Computed values

r²SCAN+rVV10 run on triclinic C10H13NO4 (P-1) finished: avg. Bader vol. (C) = 7.7 Å³, avg. Bader vol. (H) = 6.0 Å³, avg. Bader vol. (O) = 16.0 Å³, avg. Bader vol. (N) = 12.6 Å³
DFT-r2SCAN run on orthorhombic palladium gold arsenide (Pd5AuAs2) (Immm) finished: avg. Bader vol. (Pd) = 16.2 Å³, avg. Bader vol. (Au) = 20.4 Å³, avg. Bader vol. (As) = 15.3 Å³
DFT-r2SCAN run on monoclinic scandium rhodium phosphide (ScRh3P2) (C2/m) finished: avg. Bader vol. (Sc) = 10.9 Å³, avg. Bader vol. (Rh) = 16.0 Å³, avg. Bader vol. (P) = 14.6 Å³
r²SCAN+rVV10 run on C20H20O6 (P-1) finished: avg. Bader vol. (C) = 9.2 Å³, avg. Bader vol. (H) = 5.8 Å³, avg. Bader vol. (O) = 16.1 Å³
DFT-r2SCAN run on orthorhombic sodium chromium oxide (Na2CrO4) (Cmcm) finished: avg. Bader vol. (Na) = 8.6 Å³, avg. Bader vol. (Cr) = 7.2 Å³, avg. Bader vol. (O) = 17.6 Å³
r²SCAN+rVV10 run on BaPtS2 (Cmcm) finished: avg. Bader vol. (Ba) = 26.8 Å³, avg. Bader vol. (Pt) = 23.2 Å³, avg. Bader vol. (S) = 25.9 Å³
DFT-r2SCAN run on monoclinic Cr3NiRh6 intermetallic (P2_1/m) finished: avg. Bader vol. (Cr) = 9.9 Å³, avg. Bader vol. (Ni) = 10.8 Å³, avg. Bader vol. (Rh) = 15.3 Å³
r²SCAN+rVV10 run on NH4MgPO4·6H2O (Pmn21) finished: avg. Bader vol. (N) = 17.2 Å³, avg. Bader vol. (H) = 1.8 Å³, avg. Bader vol. (Mg) = 4.6 Å³, avg. Bader vol. (P) = 2.8 Å³, avg. Bader vol. (O) = 17.4 Å³
DFT-r2SCAN run on orthorhombic CsSbF4 (Pbam) finished: avg. Bader vol. (Cs) = 34.6 Å³, avg. Bader vol. (Sb) = 19.7 Å³, avg. Bader vol. (F) = 16.2 Å³
DFT-r2SCAN run on monoclinic LiCa3Si2N5 (C2/c) finished: avg. Bader vol. (Li) = 3.3 Å³, avg. Bader vol. (Ca) = 12.2 Å³, avg. Bader vol. (Si) = 3.4 Å³, avg. Bader vol. (N) = 17.8 Å³
DFT-r2SCAN run on tetragonal Ta2WRh intermetallic (P4/mmm) finished: avg. Bader vol. (Ta) = 14.2 Å³, avg. Bader vol. (W) = 18.3 Å³, avg. Bader vol. (Rh) = 18.7 Å³
r²SCAN+U run on MnInO3 (P21/m) finished: avg. Bader vol. (Mn) = 9.4 Å³, avg. Bader vol. (In) = 11.8 Å³, avg. Bader vol. (O) = 12.6 Å³
DFT-r2SCAN run on monoclinic Hg3(AsO4)2 (P2_1/c) finished: avg. Bader vol. (Hg) = 19.8 Å³, avg. Bader vol. (As) = 7.9 Å³, avg. Bader vol. (O) = 14.7 Å³
r²SCAN+rVV10 run on monoclinic Y6As2PTe3 (C2/m) finished: avg. Bader vol. (Y) = 16.2 Å³, avg. Bader vol. (As) = 33.8 Å³, avg. Bader vol. (P) = 31.9 Å³, avg. Bader vol. (Te) = 39.8 Å³
r²SCAN+rVV10 run on cubic Sr4SiAs4 (P-43n) finished: avg. Bader vol. (Sr) = 20.5 Å³, avg. Bader vol. (Si) = 13.1 Å³, avg. Bader vol. (As) = 40.5 Å³
DFT-r2SCAN run on Sm2(CN2)3 (C2/m) finished: avg. Bader vol. (Sm) = 16.2 Å³, avg. Bader vol. (C) = 6.1 Å³, avg. Bader vol. (N) = 16.4 Å³